Sr2BiTaO6 [R-3]
functional: GGA-PBEsol
volume: 14.6 Å³ per atom

MnFe3 [R-3m], +1% biaxial strain in the (11-20) plane
functional: PET-OMat-S (machine-learned potential)
volume: 11.3 Å³ per atom

orthorhombic ScNbP2 [Pmc2_1, No. 26]
functional: r²SCAN
volume: 16.1 Å³ per atom

cubic BaSrHfTiO6 [F-43m, No. 216]
functional: GGA-PBEsol
volume: 13.1 Å³ per atom

rhombohedral In6GaSbAs6 [R3m, No. 160]
functional: WC
volume: 28.8 Å³ per atom

cubic GdNiSb [F-43m, No. 216]
functional: GGA-PBE
volume: 21.9 Å³ per atom

monoclinic HfSnO4 [P2_1/m, No. 11]
functional: SevenNet-l3i5 (machine-learned potential)
volume: 12.0 Å³ per atom

cubic TiAs [Fm-3m, No. 225], -4.5% (001) biaxial strain
functional: GGA-PBE
volume: 16.1 Å³ per atom